Q: What does rev-vdW-DF2//r2SCAN+rVV10 give for the reaction Ru(tmm)(CO)3 → Ru(CO)3* + tmm* (Ru(tmm)(CO)3 = tricarbonyl(trimethylenemethane)ruthenium) at a full inhibitor layer of butanoic acid (bound by nPrCOOH → C4H7O2* + ½ H2; 6.1 per nm²), less one molecule per cell, on bare Cu(111) surface (1.48 nm² supercell) (remark: not checked against measurements; an unconfirmed saddle; the inhibitors move aside, over an unknown barrier)?
A: The ΔE<sub>TS</sub> (vs. separated reactants) is 2.19 eV, the E<sub>TS</sub> − E<sub>IS</sub>, with the adsorbed state as initial state (IS) is 2.51 eV and the increase in TS energy caused by the inhibitor, relative to the uninhibited surface, each at its best site is 2.19 eV.

Q: What does r2SCAN+rVV10 give for the reaction [C5HF6O2]* + Mo(CO)6 → [C5HF6O2]Mo(CO)5* + CO at a full inhibitor layer of hexafluoroacetylacetone (enol) (bound by Hhfac → C5HO2F6* + ½ H2; 2.8 per nm²), less one molecule per cell, on clean (100)-oriented TiN surface (1.78 nm² supercell) (remark: not checked against measurements; from a constrained structure, not a true saddle; its electronic state is in doubt)?
A: The ΔE<sub>TS</sub> (vs. separated reactants) is 2.17 eV and the E<sub>TS</sub> − E<sub>IS</sub>, with the adsorbed state as initial state (IS) is 2.97 eV.